With r²SCAN, we obtain for the (10-1) surface of MnSi in P21/c a surface energy of 1.49 J/m2.